Simulation summary

crystal	theory	remark	phonon heat capacity C_v(500 K) in the harmonic approximation [J/(g K)]	phonon heat capacity C_v(600 K) in the harmonic approximation [J/(g K)]
amorphous Si66Ti25Sr9 oxide	r²SCAN+rVV10	a learned potential made the glass	0.857	0.906